Q: What does DFT (r2SCAN) give for orthorhombic Hf3Ga2Sb (#63)?
A: The magnetic moment per atom is 0.00 μB/atom.

Task: estimate the the RPA on parting layers (on PBEsol's orbitals, with r2SCAN+rVV10's spacing and relaxation) result for trigonal Mg5O4(OH)2 (#164).
Answer: exfoliation energy in the random phase approximation 23.1 meV/Å^2

Task: estimate the DFT (r2SCAN) result for the orthorhombic Gd3B2N4 (110) surface (#71).
Answer: work function φ 2.71 eV

Q: What does DFT (r2SCAN) give for the (100) surface of RbBiSiS4 (P21/c) (remark: perhaps lowered by a distortion)?
A: The surface energy σ is 0.22 J/m2.

Task: estimate the r2SCAN+rVV10 result for orthorhombic LaPb2Bi2 (#63).
Answer: calculated bandgap 0.00 eV

Task: estimate the HSEsol result for Ba15CuSn8Te24 (P1) (remark: the magnetic order is undecided).
Answer: maximum magnetic moment on an individual atom 0.10 μ_B and μ_0M 0.01 T

Q: What does DFT (r2SCAN) give for the orthorhombic VFe2B4 (112) surface (#71)?
A: The r2SCAN-calculated energy of nondissociative adsorption of H2O is -0.70 eV.

Task: estimate the DD-RSH-CAM with spin-orbit coupling result for Ba3Hf2O7 (I4/mmm).
Answer: calculated bandgap 6.41 eV

Q: What does r2SCAN+U ΔSCF, scaled to measurement give for orthorhombic BaGaF5 (#19)?
A: The predicted lowest Ce³⁺ 4f → 5d excitation energy is 4.93 eV.

Task: estimate the hybrid DFT (HSE06) result for monoclinic ordered BeGeAs0.5P1.5 (#5).
Answer: calculated bandgap 1.47 eV

Q: What does r2SCAN, against HSE06's band edges give for Ca on Y's site in SrY2O4 (Pnma)?
A: The depth of the deepest CTL from the closest band edge is 0.97 eV and the acceptor charge transition level referenced to the VBM is 0.97 eV.

Q: What does DFT (r2SCAN) give for the tetragonal La2MgPd2 (211) surface (#127)?
A: The surface energy σ is 0.94 J/m2.

Task: estimate the DFT (r2SCAN) result for the tetragonal UNi8 (301) surface (#139) (spin polarization neglected).
Answer: work function φ 4.39 eV

Q: What does DFT (r2SCAN) give for orthorhombic K2ZnTe2 (#72)?
A: The magnetic moment per atom is 0.00 μB/atom.

Q: What does r2SCAN+D4 give for the (0001) surface of Sb3AsTe3 (R-3m)?
A: The work function φ is 4.26 eV.

Q: What does r2SCAN+rVV10 give for Y5Se2S5 (C2/m)?
A: The B_0 is 79 GPa.